Simulation summary

Si hopping along C(for Si⁰)-Si²⁺-O at a Si(001)/SiO2 interface, model B (entry 46: Si-Si 2.34 Å, Si-O-Si 150°) at +1.4% strain
functional: PET-MAD (a learned potential)
reaction energy of the hop: 1.25 eV
migration barrier E_m: 1.94 eV

(10-11) grain boundary in Ru with O at interstitial site 1, in a 2-fold supercell
functional: LDA (SIESTA, on a learned potential's structure, single-ζ)
specific GB resistivity γ: 0.5587 fΩ m²

oxygen adlayer on Rh(111)
functional: HSE06 (our DFT code, free layers: 2, layers: 4)
E_ads(O) at 1/4 ML: -2.06 eV
adsorption-induced work-function shift ΔΦ at θ = 1/4 ML: 1.03 eV

O hopping along Sn(for Si⁰)-Si²⁺-CH2(for O) at a Si(001)/SiO2 interface, model A (entry 12: Si-Si 2.33 Å, Si-O-Si 138°)
functional: PET-MAD (a learned potential)
reaction energy of the hop: 0.503 eV
migration barrier E_m: 3.04 eV

platinum diffusion via O–Si⁴⁺–O around site 36 in model G of the -0.1%-strained SiO₂/Si(110) interface (∠Si–O–Si = 151° and 154°)
functional: PET-MAD (a learned potential)
reaction energy of the hop: 1.21 eV
migration barrier E_m: 1.27 eV

Σ5 twist (100) grain boundary in Cu with C in hole 1 and C in hole 2 and S for its roomy atom
functional: PET-MAD (a learned potential)
segregation energy normalized by the number of defects: -0.519 eV
grain boundary energy (GBE): 0.0390 J m⁻²
GB expansion e_GB: 0.972 angstrom

Σ = 5 (310) boundary in molybdenum containing carbon in interstitial void 1
functional: LDA (CP2K, unrelaxed, basis: double-ζ polarised, mesh ang: 28, reach ang: 12, transmission mesh ang: 130)
specific GB resistivity γ: 1.233 fΩ m²

O₂ on O/Ir(111) (3/8 ML O*, remote from the pair)
functional: the mean of r2SCAN and BEEF-vdW
O₂ dissociation barrier: 0.00 eV
O₂ dissociative adsorption energy E_ads: -1.87 eV
surface work function φ prior to O₂ adsorption: 6.06 eV

O hopping along Si⁴⁺-NH(for O)-Si⁴⁺ in amorphous SiO2, model G (across 21: Si-O-Si 130°)
functional: PET-MAD (a learned potential)
formation energy with respect to the atom in crystalline silicon: 2.61 eV
migration barrier E_m: 1.24 eV

B_i in the a-Ti₀.₅₀(Si,Ge)0.50 layer of a contact to Si₀.₅Ge₀.₅ (site 3, coordination 3 Ti + 4 Ge + 1 Si, sample 16)
functional: r2SCAN (VASP, relaxed)
segregation energy relative to the bulk: 0.0926 eV
electron barrier height shift: 0.0185 eV
change in volume relative to the undoped structure: 9.91 Å^3

O on Co(0001) under -3% strain
functional: the mean of r2SCAN and BEEF-vdW
remark: may be unconverged
adsorption-induced work-function shift ΔΦ at θ = 1/4 ML: 0.83 eV

In-on-Si defect in atomic layer 2 (site 1, next to 4 Si atoms) of the Si/amorphous Ti₀.₅₀Si₀.₅₀ junction, wide sample 4
functional: PET-MAD (a learned potential, unrelaxed)
segregation energy relative to the bulk: -0.574 eV

S hopping along Si¹⁺-Si¹⁺-O at a Si(110)/SiO2 interface, model D (entry 17: Si-Si 2.40 Å, Si-O-Si 128°) at +4.0% strain
functional: HSE06 (CP2K, on a learned potential's structure)
reaction energy of the hop: 2.73 eV
migration barrier E_m: 4.11 eV

amorphous Ti₀.₆₂(Si,Ge)0.38 contact to Si₀.₅Ge₀.₅ with S replacing Ge at film site 10 (neighbors: 8 Ti + 1 Si, sample 1)
functional: a tunnelling model on r2SCAN (VASP, relaxed)
log10(contact resistivity in ohm-cm²): -8.93

a (11-22) grain boundary in Ru with S in hole 1 and its roomy atom taken out and its tight atom taken out
functional: r2SCAN (CP2K, on a learned potential's structure)
specific GB resistivity γ: 1.035 fΩ m²

a Σ5(210) grain boundary in Rh with Si for its tight atom
functional: PET-MAD (a learned potential)
segregation energy normalized by the number of defects: -1.60 eV
grain boundary energy (GBE): -0.211 J m⁻²
GB expansion e_GB: 0.910 angstrom

Ga-on-Si substitution with 1 Ti, 3 Ge and 1 Si neighbours at the a-Ti₀.₃₃(Si,Ge)0.67-on-Si₀.₅Ge₀.₅ contact (layer 1, site 2, sample 3)
functional: r2SCAN (VASP, relaxed)
segregation energy relative to the bulk: -0.665 eV
electron barrier height shift: 0.368 eV
change in volume relative to the undoped structure: 3.24 Å^3

substitutional Se_Si on the film side of the a-Ti₀.₅₀(Si,Ge)0.50/Si₀.₅Ge₀.₅ interface (wide sample 9, site 37, coordination: 6 Ti + 1 Si)
functional: PET-MAD (a learned potential, unrelaxed)
segregation energy relative to the bulk: -2.60 eV

Xe hopping along O-Si⁴⁺-O in amorphous SiO2, model A (around 60: Si-O-Si 133° and 140°)
functional: HSE06
formation energy with respect to the atom in crystalline silicon: -7.10 eV
reaction energy of the hop: 0.800 eV

second structure of the Σ13(510) grain boundary in Cu
functional: r2SCAN (CP2K, on a learned potential's structure)
specific GB resistivity γ: 0.1459 fΩ m²

S-on-Si defect in atomic layer 3 (site 1, next to 4 Si atoms) of the Si/amorphous Ti₀.₅₀Si₀.₅₀ junction, wide sample 7
functional: r2SCAN (VASP, relaxed)
segregation energy relative to the bulk: -1.77 eV
electron barrier height shift: -0.205 eV
change in volume relative to the undoped structure: -2.69 Å^3

O/Pd(111) after exposure to 30 L of O₂ at 400 K
functional: BEEF-vdW (VASP)
E_ads of the last O atoms: -1.22 eV
integral adsorption energy per O atom: -1.24 eV

2× Cu Σ5(310) grain-boundary supercell with S inserted interstitially at site 1
functional: PET-MAD (a learned potential)
segregation energy normalized by the number of defects: -0.516 eV
GB expansion e_GB: 0.566 angstrom

oxygen on Ru(0001), after 30 L of O2 at 400 K
functional: BEEF-vdW (VASP, hop ceiling: 10)
E_ads of the last O atoms: -1.76 eV
integral adsorption energy per O atom: -2.21 eV